## N-doped Si (Fd-3m, 3.12 at.% substitutional N, 1.5×10²¹ cm⁻³), neutral dopant in a 3m configuration, repeated periodically, cell clamped at the dopant-free r2SCAN lattice
r²SCAN results
remark: another form is close in energy, and other methods may prefer it
average linear lattice strain if the cell were allowed to relax: -0.937 %
(Δa/a)/N_dopant: -6.05 Å3

## F-43m SiGe host with gallium incorporated at 0.926% of the silicon lattice positions (2.2×10²⁰ cm⁻³), ordered alloy, neutral dopants in a periodic supercell, undoped r2SCAN lattice parameters
r²SCAN results
remark: not checked against measurements
average linear lattice strain if the cell were allowed to relax: 0.019 %
(Δa/a)/N_dopant: 0.86 Å3
theoretical change in E_g due only to the lattice strain from the dopants: 0.001 eV

## F-43m SiGe host with aluminum incorporated at 3.7% of the silicon lattice positions (8.7×10²⁰ cm⁻³), ordered alloy, neutral dopants in a periodic supercell, undoped r2SCAN lattice parameters
r²SCAN results
remark: not checked against measurements
average linear lattice strain if the cell were allowed to relax: 0.131 %
(Δa/a)/N_dopant: 1.51 Å3
theoretical change in E_g due only to the lattice strain from the dopants: 0.006 eV

## heavily iodine-doped β-Ga2O3 (C2/m) with dopants occupying 2.78% of the oxygen sites (1.6×10²¹ atoms/cm³), periodic array of neutral dopants, site beside 3 Ga (1 of them tetrahedral), at the undoped r2SCAN lattice
r²SCAN results
remark: not checked against measurements; forms that distort the whole host were lower
average linear lattice strain if the cell were allowed to relax: 1.283 %
lattice strain along a if the cell were freed: 1.103 %
lattice strain along b if the cell were freed: 0.909 %
lattice strain normal to a and b if the cell were freed: 1.838 %
(Δa/a)/N_dopant: 8.09 Å3
theoretical change in E_g due only to the lattice strain from the dopants: -0.313 eV